| crystal | space group | system | theory | remark | result |
|---|---|---|---|---|---|
| tetragonal Mn2Pt3Al | P4mm | - | PET-OMat-S (machine-learned potential) | - | E_f -0.45 eV per atom |
| triclinic C3H6N8 | P-1 | at 1 GPa | rVV10 | without LO-TO splitting | top zone-centre optical mode 3378 cm⁻¹ |